Simulation summary

The oxygen self-interstitial in Mg₂Mo₃O₈ (magnesium molybdenum oxide) (P6₃mc, no. 186) (growth conditions giving the lowest defect formation energy) was studied in r2SCAN with HSE06 band edges, where its E_form at the VBM (q = -2) equals 8.57 eV. A nitrogen-on-selenium substitution in CuAlTeSe (Cc, no. 9) (growth conditions giving the lowest defect formation energy) was studied in r2SCAN with HSE06 band edges, where its E_form at the VBM (q = 0) equals 2.98 eV and its E_form at the VBM (q = -1) equals 3.05 eV. A magnesium-on-copper substitution in CuZn₂AlS₄ (copper zinc aluminum sulfide) (I4̄2m, no. 121) was studied in HSE, where its charge-state transition level (+/0) referenced to the VBM equals 3.04 eV, its donor ionization energy (+/0) equals 0.04 eV, its acceptor ionization energy (0/-) equals 3.07 eV and its charge-state transition level (0/-) under the CBM equals 0.01 eV. The (001) surface of ZrGe (Pnma) (ending in Zr over Ge) was studied in r²SCAN, where its E_surf equals 1.4 J/m². A small electron polaron in Ba₄MgSi₂N₆ (Fddd, no. 70) was studied in r²SCAN (remark: no self-trapped carrier was found), where its polaron self-trapping energy equals 0.00 eV. Within HSE, the (210) surface plane of Ag₂CdGeS₄ (Pna2₁, no. 33) (terminated by Ag over AgS, from the bulk band edges) is found to have an E_vac − E_CBM of 4.3 eV. The oxygen self-interstitial in ZnMoTeO₆ (P2₁2₁2, no. 18) was studied in HSE, where its charge-state transition level (2+/+) referenced to the VBM equals 0.96 eV, its charge-state transition level (2+/+) under the CBM equals 3.17 eV, its charge-state transition level (+/0) referenced to the VBM equals 1.06 eV, its donor ionization energy (+/0) equals 3.07 eV, its charge-state transition level (0/2-) referenced to the VBM equals 2.53 eV and its charge-state transition level (0/2-) under the CBM equals 1.60 eV. Within r2SCAN with HSE06 band edges, a lithium-on-mercury substitution in ordered Mg₀.₅Hg₀.₅SiP₂ (I4̄, no. 82) is found to have an acceptor ionization energy (0/-) of 0.04 eV and a charge-state transition level (0/-) under the CBM of 2.15 eV.